First-principles data

Q: What does r2SCAN+rVV10 with HSE06 band edges give for RuAl(110) on top of corundum-structured Al2O3(01−12)?
A: The n-type Schottky barrier height is 4.08 eV.

Task: estimate the r2SCAN+rVV10 with HSE06 band edges result for P-3m1 Sb2Te(0001) on Pnma Sr3GeO(010) (remark: this method failed a lab check: a barrier's change between two metals on one substrate).
Answer: n-type Schottky barrier height 0.82 eV and p-type Schottky barrier height -0.16 eV

Q: What does r2SCAN with HSE06 band edges give for a film of MnSi on H-terminated diamond(001) (remark: this method failed its lab check)?
A: The n-type Schottky barrier height is 4.93 eV and the p-type Schottky barrier height is 0.37 eV.

Task: estimate the r2SCAN with HSE06 band edges result for a film of Dy on AlN(10-10) (remark: this method failed its lab check; 4f levels left out).
Answer: n-type Schottky barrier height 1.88 eV and p-type Schottky barrier height 3.73 eV

Q: What does r2SCAN with HSE06 band edges give for a film of ZrN on CdS(0001) (remark: this method failed a lab check: a barrier's change between two contacts on one III–V crystal; this method failed a lab check: a barrier's change between two nitrides or other such compounds on Si or Ge)?
A: The n-type Schottky barrier height is 0.27 eV and the p-type Schottky barrier height is 1.89 eV.

Task: estimate the r2SCAN+rVV10 with HSE06 band edges result for LaNbO4(110) contacted by Ti2AlC(0001) (remark: this method failed a lab check: a barrier's change between two metals on one substrate).
Answer: n-type Schottky barrier height 0.48 eV and p-type Schottky barrier height 4.79 eV

Task: estimate the r2SCAN+rVV10 with HSE06 band edges result for Sr2Ta2O7(010) contacted by PdCoO2(01-12) (remark: this method failed a lab check: a barrier's change between two metals on one substrate).
Answer: n-type Schottky barrier height 0.05 eV and p-type Schottky barrier height 4.31 eV

Task: estimate the r2SCAN with hybrid band edges result for a SiGe3 channel with an a-Zr0.7Nb0.3O2.15 dielectric (remark: a learned potential made the glass; this method failed its lab check).
Answer: CBO (Zr0.7Nb0.3O2.15 − SiGe3) 1.269 eV and VBO (SiGe3 − Zr0.7Nb0.3O2.15) 2.968 eV